Computed values

- orthorhombic MnCoPtNi in Pmmm, no. 47, Pt-site Al (AlPt), sublattice concentration 1/8: PBEsol (remark: doubtful: two programs disagree under PBEsol) total spin moment m$_{s}$ of the cell 34.12 Bohr magnetons